| Formula | Symmetry | Method | Result |
|---|---|---|---|
| NpP$_2$BrO$_8$ | P$\bar{1}$, #2 | DFT (r2SCAN) | energy of formation -2.28 eV/atom |
| Ca$_5$Zn$_2$N | Pnma, #62 | DFT (r2SCAN) | net moment 0.00 μB/atom |